First-principles data

1. Ca8As in P-3m1: DFT (r2SCAN) largest site-resolved magnetic moment 0.08 Bohr magnetons
2. ZnAlSbSe in Pmn21: hybrid DFT (HSE06) calculated bandgap 1.59 eV
3. dichlorine monoxide in I4₁/amd: r2SCAN+rVV10 ΔH_f 0.13 eV per atom
4. Sn₃CuSr in I4mm: DFT (r2SCAN) net magnetic moment μ 0.00 μB per atom
5. In₂NiBa in Cmcm: r2SCAN, from the optical spectrum ω_p,intra 3.15 eV
6. RbTl2Cr3O12 in P-3: r2SCAN+rVV10 ΔH_f -1.65 eV per atom
7. Be₃Co₈B₆ in Cmmm, spin polarization neglected: DFT (r2SCAN) density 6.88 g/cc, atomisation energy per atom 5.25 eV per atom, electronic density of states at the Fermi level N(E_F) 0.549 per eV per atom
8. Be₄Li₃Si₄ in I4/mmm: DFT (r2SCAN) calculated bandgap 0.00 eV
9. InCu₂Ba in R3̄m, wavelength: 555, thickness: 10: PBEsol, from the optical spectrum ω_p,intra 4.89 eV
10. HgLi₂Na₆ in P4mm: DFT (r2SCAN) volume 30.4 Å³/atom
11. demicheleite-(Cl) (bismuth sulfochloride): r2SCAN, averaged at 300 K direction-averaged hole mass 0.92 mₑ
12. NbCdSrN₃ in Cc: DFT (r2SCAN) volume 17.0 Å³/atom
13. GaFeCu₂Te₄ in P4̄m2: r2SCAN+rVV10 largest site-resolved magnetic moment 3.27 Bohr magnetons, μ_0M_s 0.00 T, FM stabilisation energy against the most favourable competing order -320.7 meV per magnetic atom
14. InYS₂ in R3̄m: r2SCAN+rVV10 volume 25.3 Å³/atom
15. Lu3H2O3I in R3m: r2SCAN with spin-orbit coupling r2SCAN+SOC band gap 1.29 eV
16. beryllium carbonate in R3̄c: hybrid DFT (HSE06) optical dielectric constant 3.16, frequency of the softest optical mode at the Brillouin-zone center -252 cm^-1, highest Γ-point phonon frequency including LO–TO splitting 1679 cm^-1
17. ReSi₂N₄ in R3m: DFT (r2SCAN) calculated bandgap 0.00 eV
18. Rh₈Mg₅As₃ in Pm3̄m: PBEsol, at 300 K with vibrations finite-temperature volume V at 300 K (DFT-PBEsol, vibrations included) 14.30 Å³/atom
19. Mo₃KS₃ in P6₃/m: r2SCAN+rVV10 lowest of the three principal plasma energies 0.04 eV, solar absorption efficiency of a flat surface 64 %, Q_LSP (−ε′/ε″) at 633 nm 0.00, reflectivity at 633 nm 34 %, T_vis (daylight, 10 nm thick film) 45 %, reflectance difference between polarizations at 633 nm 8 points
20. schiavinatoite (NbBO₄): DFT (r2SCAN) optical dielectric constant calculated with r2SCAN 5.47
21. Tc₂CaSi₂ in I4/mmm: linear response in r2SCAN electron-phonon mass enhancement parameter λ at the r2SCAN level 0.96
22. ZrBa₂Te₂S₂ in I4/mmm: r2SCAN+rVV10 volume 31.4 Å³/atom
23. BaNaP in P4/nmm: r2SCAN+rVV10 (remark: without LO-TO splitting) highest-frequency Γ mode without LO–TO splitting 215 cm^-1
24. Rh2Be in I4/mmm: DFT (r2SCAN) volume 11.7 Å³/atom
25. ilmenite-type cadmium titanate: DFT (r2SCAN) density 5.85 g/cc, decomposition energy ΔE_d (compound minus competing phases) -27 meV/atom, atomisation energy per atom 5.40 eV per atom [measured: density 5.8 g/cm³ (ilmenite)]
26. HfTe in P4/nmm: r2SCAN+rVV10 calculated bandgap 0.00 eV
27. KAuSe in Cmcm: r2SCAN, of the electrons alone refraction index 2.153
28. NiGe₃P₄ in I4̄2m: DFT (r2SCAN) ΔH_f -0.17 eV per atom
29. HgAg₂GeF₈ in P2/m: r2SCAN+D4 calculated bandgap 1.32 eV
30. SiPBr in Pmn2₁: r2SCAN+D4 ΔH_f -0.44 eV per atom
31. Ge₇SiAs₈Se₈ in C2/c: r2SCAN+rVV10 net magnetic moment μ 0.00 μB per atom
32. NbRbOI₄ in C2: rev-vdW-DF2 volume 33.7 Å³/atom